Simulation summary

When Ba2Mg2Pd3Ag12 (space group R-3m) is calculated with r2SCAN-L, the ρ_calc is 8.21 g/cc and the DOS at E_F is 0.30 per eV per atom.

We ran PBEsol on Pt5AlSi (space group P4/mmm) and found that its E_form is -0.72 eV/atom.